DFT results

Compound & Symmetry & System & Theory & Remark & Result \\
\hline
orthorhombic ScVO₂Cl₂ & Pmm2 & - & r²SCAN+rVV10 & - & maximum local spin moment 1.839 μ_B \\
orthorhombic FeIr₅ & Cmmm & - & PET-OMat-S (machine-learned potential) & - & ΔEf -0.03 eV per atom \\
rhombohedral Ba₄N₂HCl & R-3m & - & MACE-MPA-0 (machine-learned potential) & - & Voigt–Reuss–Hill shear modulus 17.19 GPa; E_Hill 44.72 GPa; elastic stiffness constant C11 63.81 GPa; elastic stiffness constant C12 29.20 GPa; elastic stiffness constant C13 22.93 GPa; elastic stiffness constant C33 59.50 GPa \\
monoclinic Hf₂ZrS₆ & Cm & - & r²SCAN0 & - & theoretical VBM–CBM gap 2.74 eV \\
rhombohedral GeSbS₃ & R-3 & on the lattice of GeSbSe3 & LDA & - & minimum optical phonon frequency ω_min at the Γ point (imaginary modes negative) 42.74 cm⁻¹ \\
Rb3KNa4S4 & I4mm & - & r²SCAN & - & D_calc 2.611 g cm⁻³; mean NN distance 2.973 Å; lattice parameter a 6.605 Å; c 15.03 Å; avg. distance from K to its 9 NNs 3.464 Å; avg. distance from Rb to its 9 NNs 3.484 Å \\
Ta2Cu & P21/m & - & MACE-MPA-0 (machine-learned potential) & - & minimum optical phonon frequency ω_min at the Γ point (imaginary modes negative) 69.37 cm⁻¹ \\
CsClF6 & R-3 & +0.8% biaxial strain in the (0001) plane & DD-RSH-CAM+SOC & - & theoretical direct gap Eg,dir 7.070 eV \\
orthorhombic TaWMo₂P₄ & Amm2 & - & PET-OMat-S (machine-learned potential) & - & volume per atom 14.9 Å³ per atom \\
Cs2Ca2AsSb & P4mm & - & GGA-PBEsol & - & minimum optical phonon frequency ω_min at the Γ point (imaginary modes negative) 38.07 cm⁻¹; ⟨ε∞⟩ 6.399; orientation-averaged phonon thermal conductivity at room temperature 1.080 W/(m K); in-plane (⊥ c) lattice thermal conductivity at room temperature 1.359 W/(m K); c-axis lattice thermal conductivity at room temperature 0.524 W/(m K); directionally averaged lattice thermal conductivity at room temperature without isotope scattering 1.093 W/(m K) \\
hexagonal AgAuAl₂O₄ & P-6m2 & +2% uniaxial strain along [0001] & r²SCAN+D3(BJ) & - & strain energy 6.137 meV/atom; uniaxial tensile stress (negative in compression) 9.293 GPa \\
orthorhombic LaTi₂Rh₂ & Fmmm & - & HSE06 & - & theoretical VBM–CBM gap 0.00 eV \\
monoclinic Ag₂Sb & C2/c & - & HSE06 & - & theoretical VBM–CBM gap 0.00 eV \\
tetragonal Li₇O₂Cl₃ & I4/mmm & - & GGA-PBEsol & - & Voigt–Reuss–Hill shear modulus 32.92 GPa; E_Hill 80.60 GPa; elastic stiffness constant C11 92.24 GPa; elastic stiffness constant C12 25.11 GPa; elastic stiffness constant C13 29.62 GPa \\
TaNiGe & P-62m & - & LDA & - & ΔEf -0.42 eV per atom \\
rock-salt PbSe & Fm-3m & -3.6% uniaxial strain along [111] & GGA-PBEsol & - & strain energy 5.325 meV/atom; uniaxial tensile stress (negative in compression) -1.593 GPa \\
tetragonal ordered Eu₅Mg₀.₅Cd₀.₅ & I4/mmm & - & r²SCAN & without LO-TO splitting & highest phonon wavenumber at q = 0 (without LO–TO splitting) 179 cm⁻¹ \\
hexagonal CsZnP & P-6m2 & - & MACE-MPA-0+D3(BJ) (machine-learned potential) & - & bulk elastic modulus 33 GPa \\
rhombohedral Na₃MnH₆ & R-3 & -3.6% biaxial strain in the (11-20) plane & LDA & - & maximum local spin moment 2.333 μ_B \\
hexagonal Ti₃Mo₃Ge₂Si & P-62m & -1% uniaxial strain along [0001] & LAK & - & D(E) averaged from about 0.2 eV below to about 0.2 eV above EF 0.732 states/eV per atom; strain energy 1.135 meV/atom; uniaxial tensile stress (negative in compression) -2.172 GPa \\
Zn6SeSTe4 & I222 & -2.4% biaxial strain in the (010) plane, other dimensions held & GGA-PBEsol & - & minimum optical phonon frequency ω_min at the Γ point (imaginary modes negative) 36.98 cm⁻¹ \\
tetragonal CHN & I4mm & at 6 GPa & vdW-DF-C09 & - & volume per atom 8.7 Å³ per atom \\
tetragonal Hf₂TiC₃ & I4/mmm & on the lattice of Hf2ZrC3 & vdW-DF-cx & - & D(E) averaged from about 0.2 eV below to about 0.2 eV above EF 0.147 states/eV per atom \\
tetragonal GaHCl & I4/mmm & - & GGA-PBEsol & without LO-TO splitting & highest phonon wavenumber at q = 0 (without LO–TO splitting) 4154 cm⁻¹ \\